When HfZrTiN (space group Cm, no. 8) (1 + 1 superlattice) is calculated with r2SCAN, the cell volume per atom is 16.4 Å3/atom.
We ran HSE06 on SrPt3B (space group P4mm, no. 99) and found that its cell volume per atom is 16.4 Å3/atom.
We ran TM on NbNi (space group Pmma) and found that its cell volume per atom is 13.9 Å3/atom.
We ran PBEsol on Hf2ZrTiC2Si2 (space group Pm) (1 + 1 superlattice) and found that its cell volume per atom is 14.5 Å3/atom.
When ordered Mg0.75Zn0.25Se0.25S0.25Te0.5 (space group Pm, no. 6) (2 + 2 superlattice) is calculated with HSE06, the cell volume per atom is 27.9 Å3/atom.
We ran r2SCAN on ZnInAsSe (space group R3m, no. 160) and found that its cell volume per atom is 25.8 Å3/atom.
We ran HSE06 on ordered Mg0.5Zn0.5O (space group P3m1, no. 156) (2 + 2 superlattice) and found that its cell volume per atom is 11.9 Å3/atom.
We ran rVV10 on HfTaTeSSe2 (space group Pm, no. 6) (1 + 1 superlattice) and found that its cell volume per atom is 24.6 Å3/atom.